When a C atom (bonded to 3 H and N; one of 2 alike) of intact adsorbed HNMe2 on clean (100) surface of TiN (coverage 0.86 per nm²) is calculated with r2SCAN on r2SCAN+rVV10 geometries, the net Bader charge of the carbon atom in the ground state is 0.34 e and the spread of the C 1s initial-state shifts across like atoms (highest minus lowest) is 0.06 eV.
We ran r2SCAN on r2SCAN+rVV10 geometries on a C atom (in C8H10O2Ru; bonded to 2 H, C and Ru; one of 2 alike) of reacted tricarbonyl(2,3-dimethylbutadiene)ruthenium (split into C8H10O2Ru (on W) and CO (on W)) on adsorbate-free W(110) (coverage 0.88 per nm²) (remark: other products may be lower) and found that its net Bader charge of the carbon atom in the ground state is -0.15 e and its spread of the C 1s initial-state shifts across like atoms (highest minus lowest) is 0.17 eV.
We ran r2SCAN on r2SCAN+rVV10 geometries on a C atom (bonded to 3 H and N; one of 2 alike) of intact adsorbed HNMe2 on (101) face of alpha-cristobalite (SiO$_{2}$) bearing 4.9 fluorine atoms per square nanometer (coverage 0.61 per nm²) and found that its net Bader charge of the carbon atom in the ground state is 0.31 e, its atoms-in-molecules (AIM) charge on C with the core vacancy present and its charge counted is -0.81 e, its adsorbate Bader electron gain in the core-hole state (overstates charge transfer) is 0.09 and its spread of the C 1s initial-state shifts across like atoms (highest minus lowest) is 0.14 eV.
When a C atom (bonded to 3 H and N; one of 3 alike) of intact adsorbed NMe3 on surface-hydroxylated m-HfO$_{2}$($\bar{1}$11) (2.3 OH_t and 2.3 OH_br per nm²) (coverage 0.76 per nm²) is calculated with r2SCAN on r2SCAN+rVV10 geometries, the net Bader charge of the carbon atom in the ground state is 0.27 e, the atoms-in-molecules (AIM) charge on C with the core vacancy present and its charge counted is -0.83 e, the adsorbate Bader electron gain in the core-hole state (overstates charge transfer) is 0.12 and the spread of the C 1s initial-state shifts across like atoms (highest minus lowest) is 0.19 eV.
When a C atom (bonded to 3 H and N; one of 2 alike) of intact adsorbed SiMe3(NMe2) on adsorbate-free Al(111) (coverage 0.91 per nm²) is calculated with r2SCAN on r2SCAN+rVV10 geometries (remark: the hole is probably overscreened in this small cell), the atoms-in-molecules (AIM) charge on C with the core vacancy present and its charge counted is -0.84 e and the adsorbate Bader electron gain in the core-hole state (overstates charge transfer) is 0.38.
When a C atom (bonded to 2 O, and to 2 Mo of the surface) of intact adsorbed CO2 on Mo(110) with one threefold-site O atom per two top-layer Mo atoms (2×1 periodicity) (coverage 0.89 per nm²) is calculated with r2SCAN on r2SCAN+rVV10 geometries, the net Bader charge of the carbon atom in the ground state is 1.10 e, the atoms-in-molecules (AIM) charge on C with the core vacancy present and its charge counted is 0.17 e and the adsorbate Bader electron gain in the core-hole state (overstates charge transfer) is 0.95.
When a C atom (in C2H6ClSi; bonded to 3 H and Si; one of 2 alike) of reacted SiMe2Cl2 (split into C2H6ClSi (on O) and Cl (with no bond to the surface)) on amorphous Al2O3 with 7.2 OH per nm² (coverage 0.90 per nm²) is calculated with r2SCAN on r2SCAN+rVV10 geometries (remark: one small patch, and a learned potential made the glass; the surface is metastable, as it has a lower form; other products may be lower), the net Bader charge of the carbon atom in the ground state is -0.83 e, the atoms-in-molecules (AIM) charge on C with the core vacancy present and its charge counted is -1.42 e, the adsorbate Bader electron gain in the core-hole state (overstates charge transfer) is 0.08 and the spread of the C 1s initial-state shifts across like atoms (highest minus lowest) is 0.32 eV.
When a C atom (bonded to 2 C and O, and to Si of the surface) of intact adsorbed acetylacetone (enol) on clean NiSi(010) surface (indexed in Pnma with b as the shortest axis) (coverage 0.89 per nm²) is calculated with r2SCAN on r2SCAN+rVV10 geometries (remark: the thin slab distorts; the surface is metastable, as it has a lower form), the net Bader charge of the carbon atom in the ground state is -0.15 e, the atoms-in-molecules (AIM) charge on C with the core vacancy present and its charge counted is -0.84 e and the adsorbate Bader electron gain in the core-hole state (overstates charge transfer) is 0.62.
When a C atom (bonded to H and 2 C; C-C 1.35 to 1.46 Å; the higher in binding energy of 2 such) of gaseous 1-isopropylcyclopentadiene (iPrCpH) (isolated molecule) is calculated with r2SCAN on r2SCAN+rVV10 geometries, the net Bader charge of the carbon atom in the ground state is -0.05 e and the atoms-in-molecules (AIM) charge on C with the core vacancy present and its charge counted is -1.20 e.
We ran r2SCAN on r2SCAN+rVV10 geometries on a C atom (in C14H17Ru; bonded to H, 2 C and Ru, and to Ru of the surface) of the adsorbed product of the step Ru(EtCp)2 → C14H17Ru* + H* (Ru(EtCp)2 dissociates at a C-H bond of an ethyl's CH3) on Ru(0001) surface with a 1/4 ML p(2×2) oxygen adlayer in hcp hollow sites (coverage 0.99 per nm²) (remark: the product may have lower forms) and found that its net Bader charge of the carbon atom in the ground state is -0.28 e, its atoms-in-molecules (AIM) charge on C with the core vacancy present and its charge counted is -1.20 e and its adsorbate Bader electron gain in the core-hole state (overstates charge transfer) is 0.52.
When a C atom (bonded to H and 2 C; one of 4 alike) of intact adsorbed RuCp2 on clean C54-TiSi$_{2}$(001) slab (coverage 0.64 per nm²) is calculated with r2SCAN on r2SCAN+rVV10 geometries (remark: the thin slab distorts; the surface is metastable, as it has a lower form; partly dissociated, with a bond stretched by over 18%; a charge-transfer final state, so the main line may lie higher), the atoms-in-molecules (AIM) charge on C with the core vacancy present and its charge counted is -1.24 e and the adsorbate Bader electron gain in the core-hole state (overstates charge transfer) is 0.73.
When a C atom (bonded to F and 2 C, and to 2 Co of the surface) of intact adsorbed hexafluorobutadiene on adsorbate-free Co(0001) (coverage 1.19 per nm²) is calculated with r2SCAN on r2SCAN+rVV10 geometries, the net Bader charge of the carbon atom in the ground state is 0.39 e, the atoms-in-molecules (AIM) charge on C with the core vacancy present and its charge counted is -0.58 e and the adsorbate Bader electron gain in the core-hole state (overstates charge transfer) is 0.93.